With DFT (r2SCAN), we obtain for AgCr2S4 [C2/m, #12] (remark: elastically unstable) a density of 4.39 g/cm³. Calculations on WRh5Pt2 [I4/mmm, #139] with DFT (r2SCAN) yield a shear modulus of 145 GPa, a Young's modulus of 371 GPa, a Poisson ratio of 0.28, a density of 15.8 g/cm³, a hydrostatic bulk modulus of 284 GPa and a universal anisotropy index of 0.24. Calculations on HoRh3B2 [P6/mmm, #191] with DFT (r2SCAN) yield a mean Bader basin volume (Ho) of 14.7 Å³, a mean Bader basin volume (Rh) of 15.8 Å³ and a mean Bader basin volume (B) of 7.8 Å³. Calculations on Ba3InCl3F6 [P63/m, #176] with hybrid DFT (HSE06) yield a calculated least direct gap of 5.74 eV and a calculated band gap with spin-orbit coupling of 5.72 eV. Calculations on HfNbMn [I4mm, #107] with DFT (r2SCAN) yield a colour CIELAB (L*) of 81, a colour CIELAB (a*) of 1, a colour CIELAB (b*) of -3 and a colour CIELAB (C*) of 3. Calculations on Na2ZrGeSe4 [P2/m] with DFT (r2SCAN) yield an energy above hull of 35 meV/atom, a cohesive energy of 3.92 eV/atom and a density of 4.63 g/cm³. Calculations on Cs2LaCeS4 [P-3m1, #164] with r2SCAN+rVV10 shifted to the HSE06 gap yield a refractive index at 589 nm (across c) of 2.08 and a refractive index at 589 nm (along c) of 2.00. With DFT (r2SCAN), we obtain for Co2PdPt4Cu [P4mm] a resistivity times mean free path along worst axis of 16.7 ×10⁻¹⁶ Ω m² and a spin polarisation of current of 32 %.